First-principles data

gaseous VPhCl3, name: trichloro(phenyl)vanadium by binary-encounter-Bethe (BEB) theory on G0W0 levels//ωB97X-D3(BJ) (remark: not checked against measurements) → electron-impact ionization rate coefficient (Maxwellian electrons, kT = 2 eV) 6.7e-16 m³/s, electron-impact ionization rate coefficient (Maxwellian electrons, kT = 3 eV) 5.7e-15 m³/s, electron-impact ionization rate coefficient (Maxwellian electrons, kT = 5 eV) 3.8e-14 m³/s, electron-impact ionization rate coefficient (Maxwellian electrons, kT = 10 eV) 1.9e-13 m³/s